First-principles data

1. corundum (Al2O3), Ag atom occupying an Al lattice site, total magnetization (μB): 0 for q = +2, 1 for q = +1: HISS (remark: such barriers missed their lab check, and real ones can be far lower) classical capture barrier from the configuration-coordinate curves (hole capture at charge +1) 0.00 eV, Marcus capture barrier (hole capture at charge +1) 0.00 eV
2. β-Si3N4(0001) with NH2 and NH coverages of 6.0 and 6.0 nm⁻², band of the Mo-N stretch of N bonded to Mo and Si (mixed with the twist of NH2 bonded to two Si; Si-N stretch of N bonded to Mo and Si; one mode per cell) at the reacting site after the step N-H* + MoCl5 → N-MoCl4* + HCl, in-plane cell area of 1.5 nm²: r2SCAN+rVV10 (remark: not checked against measurements; other bonds also changed, which the equation doesn't show; the product may have lower forms) infrared intensity (per cell, field normal to the surface) 160 km/mol
3. fluorine incorporated in place of oxygen in an amorphous In-Ga-O network (In-to-Ga ratio of 1 to 5), average over sites: DD-PBE0 + transition-state theory with r2SCAN prefactors (remark: a learned potential made the glass; not checked against measurements; a lower hop is often missed; one hop doesn't show how mobile it is) log10 of the lowest-barrier hop's rate per second (charge +1, F moves to another place, at 100 °C) -6.3, log10 of the lowest-barrier hop's rate per second (charge +1, F moves to another place, at 250 °C) -0.8, log10 of the lowest-barrier hop's rate per second (charge +1, F moves to another place, at 400 °C) 2.3
4. Mo3Si (Pm-3n), N trapped at a vacancy of Si: RPBE on rescaled r2SCAN geometries (remark: not checked against measurements) log10 of the vacancies per host atom needed to trap half of the N (100 °C) -29.4, log10 of the vacancies per host atom needed to trap half of the N (400 °C) -16.5, log10 of the vacancies per host atom needed to trap half of the N (800 °C) -10.5